DFT results

Formula	Symmetry	Case	Functional	Result
cubic BaFeO3	-	transition: Curie	r2SCAN linear response	TC^MFA (linear response) 780 K; Curie-Weiss temperature from linear response 780 K
KBa2CrNbReO9	P3m1, #156	transition: Curie	r2SCAN linear response	TC^MFA (linear response) 496 K; Curie-Weiss temperature from linear response 496 K; magnon bandwidth from linear-response theory 158 meV